First-principles data

Formula  Space group  System  Functional  Remark  Result
BaPd<sub>2</sub>Si  R-3m, no. 166  -  SevenNet-l3i5 (machine-learned potential)  -  bulk elastic modulus 77 GPa
Sc<sub>2</sub>PdAg  Fm-3m, no. 225  -  r²SCAN  -  volume per atom 19 Å3/atom
Zn<sub>3</sub>S<sub>2</sub>Se  R3m, no. 160  +4.5% biaxial strain in the (0001) plane  optPBE-vdW  -  volume per atom 23 Å3/atom
V<sub>4</sub>C<sub>2</sub>SSe  P-6m2, no. 187  -  MACE-MPA-0 (machine-learned potential)  -  E<sub>form</sub> -0.7 eV/atom
GaAl<sub>2</sub>P<sub>3</sub>  C222, no. 21  -  PBEsol  -  calculated band gap 1.5 eV
LaNi2B2  C2/c  -  r²SCAN  -  volume per atom 13 Å3/atom
ZnGaAl  F-43m, no. 216  -  HISS  -  volume per atom 18 Å3/atom
Na<sub>2</sub>YBiTe<sub>4</sub>  P2/m, no. 10  +1% biaxial strain in the (100) plane  r²SCAN  without LO-TO splitting  highest phonon wavenumber at q = 0 (without LO–TO splitting) 171 cm⁻¹
Mg<sub>3</sub>Hf<sub>4</sub>Zr<sub>2</sub>N<sub>3</sub>  P-1, no. 2  -  HSE06  -  calculated band gap 0.0 eV
CsAlS<sub>2</sub>  Ama2, no. 40  -  r2SCAN+D4  doubtful: it includes the strain energy of another functional's geometry  E<sub>form</sub> -1.6 eV/atom
BaPdSe<sub>2</sub>O<sub>6</sub>  C2/c, no. 15  -  r²SCAN  -  wavenumber of the lowest-lying optical phonon at the Brillouin zone centre (negative if imaginary) 30.65 cm⁻¹; direction-averaged optical dielectric constant 3.609; orientationally averaged refractive index in the long-wavelength limit 1.900
BiSeBr (bismuth selenobromide)  P6<sub>3</sub>mc, no. 186  +1.5% biaxial strain in the (0001) plane  PET-MAD-S 1.6+D3(BJ) (machine-learned potential)  -  strain energy per atom 2.490 meV/atom; mean in-plane normal stress in the tension-positive convention 0.833 GPa
In<sub>3</sub>Ga<sub>3</sub>S<sub>3</sub>Te<sub>2</sub>Se  P31m, no. 157  -  LDA  doubtful: the gap is so narrow that the bands may be inverted  conduction-band effective mass 0.32 m_e
Rb2InH5  I4mm  -  WC  -  volume per atom 20 Å3/atom
Mg<sub>3</sub>GeN  Pm-3m, no. 221  -  HSE06  doubtful: it includes the strain energy of another functional's geometry  E<sub>form</sub> -0.4 eV/atom
MnFe  P-6m2, no. 187  -  HSE06  -  calculated band gap 0.0 eV
ordered Hf<sub>0.5</sub>Ti<sub>1.5</sub>Pd  P4mm, no. 99  -  vdW-DF-cx  doubtful: it includes the strain energy of another functional's geometry  E<sub>form</sub> -0.5 eV/atom
TiNi<sub>2</sub>In  Fm-3m, no. 225  -  PBEsol  -  bulk elastic modulus 166 GPa
BiInSb<sub>2</sub>S<sub>6</sub>  Cm, no. 8  at 2 GPa  PET-OMat-S+D3(BJ) (machine-learned potential)  -  wavenumber of the lowest-lying optical phonon at the Brillouin zone centre (negative if imaginary) 53.66 cm⁻¹
Au<sub>2</sub>AgIn<sub>2</sub>Sn  P-4m2, no. 115  -  PET-OMat-S (machine-learned potential)  -  volume per atom 24 Å3/atom
Hf<sub>2</sub>Zr<sub>3</sub>Ga  P4/mmm, no. 123  -  PET-OMat-S (machine-learned potential)  -  E<sub>form</sub> -0.1 eV/atom
K<sub>2</sub>Li<sub>2</sub>TeSe  Pmc2<sub>1</sub>, no. 26  -  r2SCAN+rVV10  -  conduction-band effective mass 0.28 m_e
MgCdZnTe3  Cm  -  mTASK  -  conduction-band effective mass 0.20 m_e
Ca<sub>2</sub>CdZn<sub>2</sub>Te<sub>5</sub>  I-4m2, no. 119  -  AM05+U  -  conduction-band effective mass 0.17 m_e